First-principles data

According to r2SCAN, Ga_Al (12-fold site) in Sr3Al11 (C2/m) (substituted fraction x = 1/22) has a lattice parameter a of 13.90 Å, a unit-cell parameter b of 10.38 Å, a c of 4.470 Å, an average of the 12 shortest interatomic distances from the doping site of 3.157 Å and a per-atom volume change ΔV/V0 of 0.174 %. According to HSEsol, NbV2W9 (Immm) has a volume of 15.2 Å³/atom. According to GW (G0W0@r²SCAN), Se substituting for Te (next to 1 Cd and 3 Mg) in Mg3Cd3S4Te2 (P3m1) (1 in 8) has a calculated width of the largest electronic gap close to EF of 0.980 eV and a calculated gap between the highest occupied and lowest unoccupied levels of 0.980 eV. According to vdW-DF2, Zn_Al (site 2 of 3) in ordered In0.25Al0.75P (Pm) (substituted fraction x = 1/12) (remark: doubtful: it includes the strain energy of another functional's geometry) has an energy of substitution of 1.81 eV. According to LDA, In_Zn in CdZnGeO4 (Imma) (substituted fraction x = 1/4) has a calculated width of the largest electronic gap close to EF of 0.372 eV and a calculated gap between the highest occupied and lowest unoccupied levels of 0.000 eV. According to r2SCAN, Ta4Rh5In (110) (P4/mmm) (8.1 Å thin film) has a WF of 4.51 eV. According to HSE06, FePd3Cu (100) (Cmcm) (5.8 Å thin film) has a calculated electronic band gap of 0.00 eV. At the r2SCAN level, the (100) surface of PtNi4Cu4 (I4/mmm) (11.4 Å film) (remark: doubtful: a missing or small moment may come from starting with too little spin, or none) shows a density of states within about 0.2 eV of the Fermi energy of 1.242 states/eV per atom. According to r2SCAN, Ca2ScSbO6 (Fm-3m) has an electron band mass of 0.40 m_e. According to HSEsol, AgHg2InS4 (Cm) has a calculated smallest valence-to-conduction band gap at the same k-point of 0.579 eV and a hole eff. mass (directional harmonic avg.) of 0.280 m_e. According to LDA, a neutral Y vacancy (next to 2 Al and 4 S) in Y4AlS3 (Cmmm) (32-atom cell) has a density of states within about 0.4 eV of the Fermi energy of 0.408 states/eV per atom. At the GLLB-SC level, PtTeCl2 (P-1) shows an electron band mass of 0.65 m_e. According to r²SCAN+rVV10, neutral v_Mn in YMn2B2 (I4/mmm) (25-atom simulation cell, with respect to the elemental phases) has a formation enthalpy of 2.86 eV. According to r2SCAN, Au3CuIn2Sn6 (10-10) (P-3m1) (7.6 Å thin film) has a density of states within about 0.2 eV of the Fermi energy of 0.313 states/eV per atom. At the HSE06 level, the (11-20) surface of LaIrAl2 (R3m) (6.5 Å film) shows a calculated electronic band gap of 0.00 eV. According to r2SCAN, LaNiO6I (P312) has an electron band mass of 0.84 m_e.